First-principles data

Crystal; System; Theory; Remark; Result
parallel bilayer of CdI2-type PbCl2 midway between AbC AbC and AbC BcA stacking; atomic planes listed from the bottom, A/B/C for anions and a/b/c for cations; DFT (LDA); not checked against measurements; "stacking energy relative to AbC AbC 15.87 meV per unit cell; interlayer gap Δz between the interfacial atomic planes 2.762 angstrom"
parallel bilayer of MgCl2 on PtSe2 midway between AbC AbC and AbC BcA stacking; site order bottom to top, uppercase = anion, coherently strained layers; optB86b-vdW; "not checked against measurements; sensitive to the choice of valence shells"; "stacking energy relative to AbC AbC 11.42 meV per unit cell; interlayer gap Δz between the interfacial atomic planes 3.269 angstrom"
PtSSe (S-Pt-Se from the bottom) on ZrS2 bilayer with the ZrS2 layer on AbC and the PtSSe layer on BcA sites; site order bottom to top, uppercase = anion, coherently strained layers; r2SCAN+rVV10; not checked against measurements; "stacking energy relative to AbC AbC 23.93 meV per unit cell; interlayer gap Δz between the interfacial atomic planes 3.059 angstrom; potential step ΔV (upper minus lower vacuum) 716.1 mV; interlayer C-mode frequency (rigid-layer approximation) 14.3 cm-1; rigid-layer breathing mode frequency 33.2 cm-1; 2D electron density lost by the bottom layer to the top layer 0.67 ×10¹² cm⁻²"
PtSSe/PtS2 heterobilayer (PtSSe on top, Se-Pt-S from the bottom) with the top layer slid 5/6 of the long cell diagonal from AbC CaB stacking; upper-case anion and lower-case cation sites, lettered from below, strained to a common lattice, AbC AbC located at 1/3; r2SCAN+rVV10; not checked against measurements; "stacking energy relative to AbC AbC 58.71 meV per unit cell; interlayer gap Δz between the interfacial atomic planes 3.489 angstrom; potential step ΔV (upper minus lower vacuum) -633.6 mV"
parallel bilayer of CaI2 with its upper layer shifted 1/6 of the cell's long diagonal from AbC CaB stacking; ABC notation read from the bottom, anion planes capitalized, AbC AbC reached at 1/3; r2SCAN+rVV10; not checked against measurements; "stacking energy relative to AbC AbC 47.22 meV per unit cell; interlayer gap Δz between the interfacial atomic planes 3.941 angstrom"
parallel two-layer stack with ZrS2 (AbC) below and MgCl2 (BcA) above; site order bottom to top, uppercase = anion, coherently strained layers; optB86b-vdW; not checked against measurements; "stacking energy relative to AbC AbC 9.73 meV per unit cell; interlayer gap Δz between the interfacial atomic planes 3.113 angstrom; potential step ΔV (upper minus lower vacuum) 66.2 mV; interlayer C-mode frequency (rigid-layer approximation) 16.3 cm-1; rigid-layer breathing mode frequency 41.2 cm-1"
parallel bilayer of MgI2 with its upper layer shifted 5/12 of the cell's long diagonal from AbC CaB stacking; ABC notation read from the bottom, anion planes capitalized, AbC AbC reached at 1/3; r2SCAN+rVV10; not checked against measurements; "stacking energy relative to AbC AbC 8.05 meV per unit cell; interlayer gap Δz between the interfacial atomic planes 3.661 angstrom"
SnSSe/PtSe2 heterobilayer (SnSSe on top, S-Sn-Se from the bottom) with the top layer slid 5/6 of the long cell diagonal from AbC CaB stacking; upper-case anion and lower-case cation sites, lettered from below, strained to a common lattice, AbC AbC located at 1/3; r2SCAN+rVV10; not checked against measurements; "stacking energy relative to AbC AbC 59.79 meV per unit cell; interlayer gap Δz between the interfacial atomic planes 3.485 angstrom; potential step ΔV (upper minus lower vacuum) 337.2 mV"